According to MACE-MPA-0+D3(BJ) (machine-learned potential), Sr₂SnPbO₆ [Fm3̄m, cubic] has a wavenumber of the lowest-lying optical phonon at the Brillouin zone centre (negative if imaginary) of -199.4 1/cm.
At the MACE-MPA-0 (machine-learned potential) level, GaAlP2 [P-4m2] (+0.5% biaxial strain in the (001) plane) shows a wavenumber of the lowest-lying optical phonon at the Brillouin zone centre (negative if imaginary) of 87.58 1/cm.
At the GFN1-xTB (tight binding) level, ordered Si₀.₂₅Ge₀.₇₅ [P4̄m2, tetragonal] (+1.2% biaxial strain in the (001) plane) shows a wavenumber of the lowest-lying optical phonon at the Brillouin zone centre (negative if imaginary) of 70.82 1/cm.
At the r²SCAN+rVV10 level, CaF2 [Fm-3m] shows a wavenumber of the lowest-lying optical phonon at the Brillouin zone centre (negative if imaginary) of 280.2 1/cm.
According to MACE-MPA-0 (machine-learned potential), Pb2AlNbO6 [P4/mmm] has a wavenumber of the lowest-lying optical phonon at the Brillouin zone centre (negative if imaginary) of -99.77 1/cm.
At the PBE+D3(BJ) level, MoSSe [P6̄m2, hexagonal] (+1.6% biaxial strain in the (0001) plane) shows a wavenumber of the lowest-lying optical phonon at the Brillouin zone centre (negative if imaginary) of 30.78 1/cm.
At the DFT-PBE level, Fe₂CoPd [P4/mmm, tetragonal] shows a wavenumber of the lowest-lying optical phonon at the Brillouin zone centre (negative if imaginary) of 113.5 1/cm.
According to DFT-r2SCAN, LiCoF₄ [P2₁/c, monoclinic] (-3% uniaxial strain along [100]) (remark: not the ground state) has a wavenumber of the lowest-lying optical phonon at the Brillouin zone centre (negative if imaginary) of 84.72 1/cm.
According to DFT (LDA), CuGeO₂ [P4/nmm, tetragonal] has a wavenumber of the lowest-lying optical phonon at the Brillouin zone centre (negative if imaginary) of -106.0 1/cm.
At the DFT-PBEsol level, Au2Pb [Fd-3m] (+1.2% biaxial strain in the (110) plane) shows a wavenumber of the lowest-lying optical phonon at the Brillouin zone centre (negative if imaginary) of -27.26 1/cm.
According to PBE+D3, ordered AlAs₀.₅P₀.₅ [P3m1, trigonal] (+3% biaxial strain in the (10-10) plane) has a wavenumber of the lowest-lying optical phonon at the Brillouin zone centre (negative if imaginary) of 92.34 1/cm.
At the GFN1-xTB (tight binding) level, VSi₅C₆ [P4̄m2, tetragonal] shows a wavenumber of the lowest-lying optical phonon at the Brillouin zone centre (negative if imaginary) of 121.5 1/cm.
According to PET-OMAD-S (machine-learned potential), Ti2HfCN2 [P3m1] has a wavenumber of the lowest-lying optical phonon at the Brillouin zone centre (negative if imaginary) of 144.9 1/cm.
According to DFT-PBE, MgZnS2 [P-4m2] has a wavenumber of the lowest-lying optical phonon at the Brillouin zone centre (negative if imaginary) of 103.3 1/cm.
At the PET-MAD-S 1.6 (machine-learned potential) level, HfWCN [Pmn2₁, orthorhombic] shows a wavenumber of the lowest-lying optical phonon at the Brillouin zone centre (negative if imaginary) of 124.2 1/cm.
According to PBE+D3(BJ), ordered AlTe₀.₅Se₀.₂₅S₀.₂₅ [P3m1, trigonal] (+1.6% biaxial strain in the (0001) plane, other dimensions held) has a wavenumber of the lowest-lying optical phonon at the Brillouin zone centre (negative if imaginary) of 21.28 1/cm.